Computed values

W8Nb in #139 (+3% biaxial strain in the (001) plane) was studied in vdW-DF-cx, where its density of states within about 0.2 eV of the Fermi level equals 0.438 states/eV per atom.

K2CdCl4 in C2/m was studied in PBEsol (remark: without LO-TO splitting), where its highest zone-center phonon frequency equals 236 cm⁻¹.

Within HSE06, AlZn2AgLa4 in #5 (remark: doubtful: it includes the strain energy of another functional's geometry) is found to have a formation energy of -0.3 eV per atom.

Within PBEsol, AgGaO2 in Pna21 (+1% biaxial strain in the (100) plane) (remark: doubtful: the gap is so narrow that the bands may be inverted) is found to have a hole mass (harmonic mean over directions) of 3.258 m_e.

Within HSE06, Sr3NiSb2O9 in P-3m1 is found to have a calculated band gap of 2.4 eV.

Nb2Pd3Pt3 in Pmmm was studied in HSE06, where its calculated band gap equals 0.0 eV.

Within r2SCAN, MoAl2O6 in #162 is found to have a mean electron effective mass of 1.95 electron masses.

Within PET-MAD-S 1.6 (machine-learned potential), GaY3Se2 in #71 is found to have a volume of 25 Å³ per atom.

ditantalum pentoxide in #55 (+2% uniaxial strain along [100], other dimensions held) was studied in mBJ (remark: doubtful), where its hole mass (harmonic mean over directions) equals 5.334 m_e.

AgSeO3 in #11 was studied in PBEsol, where its calculated smallest direct gap equals 0.667 eV.

Within rev-vdW-DF2, β-zirconium is found to have a density of states within about 0.2 eV of the Fermi level of 1.679 states/eV per atom and a mean Fermi velocity of 4.278 10⁵ m/s.

SnY4SbS2 in #10 (-1.6% biaxial strain in the (010) plane) was studied in HSE06, where its density of states within about 0.2 eV of the Fermi level equals 0.253 states/eV per atom, its energy relative to the unstrained cell equals 5.615 meV/atom and its mean in-plane stress, positive in tension equals -2.287 GPa.

VPbS3 in #36 was studied in PBEsol+DMFT, where its largest lasting moment of a d shell in the paramagnet equals 0.924 μB and its largest instantaneous moment of a d shell equals 1.844 μB.

Within AM05, ZrNi2Si5 in I4/mmm (remark: doubtful: it includes the strain energy of another functional's geometry) is found to have a formation energy of -0.4 eV per atom.

Within r2SCAN, Co2BaF6 in #162 is found to have a largest spin moment on one atom of 2.763 μB and a median energy of the optical transitions of 13.28 eV.

Cd6W in #225 was studied in PET-OMAD-S (machine-learned potential), where its shear modulus (Hill average) equals 36.79 GPa, its Young's modulus (Hill average) equals 96.55 GPa, its elastic constant C11 equals 117.2 GPa, its elastic constant C12 equals 70.00 GPa, its elastic constant C44 equals 49.55 GPa and its Poisson's ratio (Hill average) equals 0.312.